Computed values

DFT-LDA run on wurtzite GaN with Mg on 8.33% of the cation sites and Si on 8.33% of the cation sites, stress-free, one quasi-random Ga40Mg4Si4N48 cell (remark: the same calculation in r2SCAN+rVV10 missed its lab check) finished: ε∞ (E ⊥ c) = 5.49, εzz^∞ (z ∥ c) = 5.67
HSE run on wurtzite Al0.75Sc0.25N with Hf on 12.5% of the cation sites and compensating vacancies on 4.17% of the cation sites, stress-free, one quasi-random Al28Sc12Hf6N48 cell (remark: the same calculation in r2SCAN+rVV10 missed its lab check) finished: ε∞ (E ⊥ c) = 4.93, εzz^∞ (z ∥ c) = 5.19
DFT-LDA run on wurtzite AlN with Li on 8.33% of the cation sites and P on 8.33% of the cation sites, stress-free, one quasi-random Al40Li4P4N48 cell (remark: the same calculation in r2SCAN+rVV10 missed its lab check) finished: ε∞ (E ⊥ c) = 4.60, εzz^∞ (z ∥ c) = 4.88
r²SCAN+rVV10 run on wurtzite AlN with Ca on 2.08% of the cation sites and O on 2.08% of the anion sites, stress-free, one quasi-random Al47CaN47O cell (remark: this method missed its lab check) finished: ε∞ (E ⊥ c) = 4.20, εzz^∞ (z ∥ c) = 4.38
DFT-LDA run on wurtzite GaN alloyed with Be and Sn at 4.17% and 4.17% of the cation sites, respectively, stress-free, Ga44Be2Sn2N48 SQS supercell, one configuration (remark: the same calculation in r2SCAN+rVV10 missed its lab check) finished: ε∞ (E ⊥ c) = 5.74, εzz^∞ (z ∥ c) = 5.93
HSE run on ZnO (wurtzite), Mg content 50% of all cation sites, Mg in alternate (0001) layers only, Zn24Mg24O48 supercell, zero stress (remark: the same calculation in r2SCAN+rVV10 missed its lab check) finished: ε∞ (E ⊥ c) = 3.20, εzz^∞ (z ∥ c) = 3.20
GGA-PBEsol run on wurtzite GaN with 16.7% In on the cation sublattice, (0001) film, +2% biaxial strain, one Ga40In8N48 SQS (remark: the same calculation in r2SCAN+rVV10 missed its lab check) finished: ε∞ (E ⊥ c) = 6.54, εzz^∞ (z ∥ c) = 6.61
r²SCAN run on wurtzite AlN with 4.17% B on the cation sublattice, (0001) film, +3% biaxial strain, one Al46B2N48 SQS (remark: the same calculation in r2SCAN+rVV10 missed its lab check) finished: ε∞ (E ⊥ c) = 4.31, εzz^∞ (z ∥ c) = 4.43
GGA-PBEsol run on wurtzite ZnO with 66.7% Mg on the cation sublattice, (0001) film, +2% biaxial strain, one Mg32Zn16O48 SQS (remark: the same calculation in r2SCAN+rVV10 missed its lab check) finished: ε∞ (E ⊥ c) = 3.50, εzz^∞ (z ∥ c) = 3.61
DFT-LDA run on wurtzite GaN with 4.17% Yb on the cation sublattice, stress-free, Ga46Yb2N48 SQS supercell, one configuration (remark: the same calculation in r2SCAN+rVV10 missed its lab check) finished: ε∞ (E ⊥ c) = 5.75, εzz^∞ (z ∥ c) = 5.91
DFT-LDA run on wurtzite AlN alloyed with Ca and Ti at 16.7% and 16.7% of the cation sites, respectively, (0001) film, -1% biaxial strain, one Al32Ca8Ti8N48 SQS (remark: the same calculation in r2SCAN+rVV10 missed its lab check) finished: ε∞ (E ⊥ c) = 5.61, εzz^∞ (z ∥ c) = 5.84
GGA-PBEsol run on wurtzite AlN with 8.33% Gd on the cation sublattice, (0001) film, +2% biaxial strain, one Al44Gd4N48 SQS (remark: the same calculation in r2SCAN+rVV10 missed its lab check) finished: ε∞ (E ⊥ c) = 4.97, εzz^∞ (z ∥ c) = 5.15
GGA-PBEsol run on wurtzite GaN alloyed with Zn and Si at 12.5% and 12.5% of the cation sites, respectively, stress-free, Ga36Zn6Si6N48 SQS supercell, one configuration (remark: the same calculation in r2SCAN+rVV10 missed its lab check) finished: ε∞ (E ⊥ c) = 5.85, εzz^∞ (z ∥ c) = 6.07
r²SCAN+rVV10 run on w-Ga0.75Sc0.25N with 6.25% O on the anion sublattice and 2.08% compensating vacancies on the cation sublattice, stress-free, Ga35Sc12N45O3 SQS supercell, one configuration (remark: this method missed its lab check) finished: ε∞ (E ⊥ c) = 5.53, εzz^∞ (z ∥ c) = 5.66
DFT-LDA run on wurtzite GaN with Sc on 16.7% of the cation sites, (0001) film at -1% biaxial strain, one quasi-random Ga40Sc8N48 cell (remark: the same calculation in r2SCAN+rVV10 missed its lab check) finished: ε∞ (E ⊥ c) = 5.87, εzz^∞ (z ∥ c) = 6.09
HSE run on wurtzite GaN with Zn on 33.3% of the cation sites and Ta on 16.7% of the cation sites, stress-free, one quasi-random Ga24Zn16Ta8N48 cell (remark: the same calculation in r2SCAN+rVV10 missed its lab check) finished: ε∞ (E ⊥ c) = 5.67, εzz^∞ (z ∥ c) = 5.93